Calculated properties

K2Te3 (dipotassium tritelluride) (Pnma), K-site Na (Na_K), 1-in-24 replacement by DFT-LDA (remark: doubtful: it includes the strain energy of another functional's geometry) → substitutional energy 0.51 eV